Formula  Symmetry  System  Method  Remark  Result
CH2NH2 on the silicon-terminated (021) surface of C49-phase TiSi2 (lattice parameters a < c < b)  -  -  rev-vdW-DF2  -  d_min(C–Si), adsorbate C to surface Si 1.92 Å; d_min(N–Ti), adsorbate N to surface Ti 2.27 Å; C–H bond length in the adsorbate 1.10 Å; C–N bond length in the adsorbate 1.48 Å; N–H bond length in the adsorbate 1.03 Å
wurtzite ZnO  P63mc  Pd on Zn's site, net spin 3 μB at charge +1 and 2 μB at charge 0  HSE06 hybrid DFT  such barriers missed their lab check, and real ones can be far lower  Marcus barrier for conduction-band electron capture by the +1 charge state 0.11 eV; height of the crossing point above the initial-state minimum in the configuration coordinate diagram, hole capture at q = 0 0.06 eV; non-radiative hole-capture barrier by Marcus theory, starting from charge state 0 0.04 eV
charge-compensated Al/Y co-doped polar orthorhombic Hf0.5Zr0.5O2 (Pca2_1) with Al on 3.12% and Y on 3.12% of cation sites and vacancies on 1.56% of O sites  -  cell relaxed to zero stress, single Hf15Zr15AlYO63 SQS, all units switched together via the tetragonal structure  HSE06 on r2SCAN+rVV10 geometries  not checked against measurements  ferroelectric switching barrier 40.0 meV per formula unit
the gas-phase dissociation BH(NMe3) → BH + NMe3  -  -  r2SCAN-D4//ωB97X-D3(BJ)  not checked against measurements; a ground state's spin is unsure  bond dissociation energy (BDE) at 0 K 1.27 eV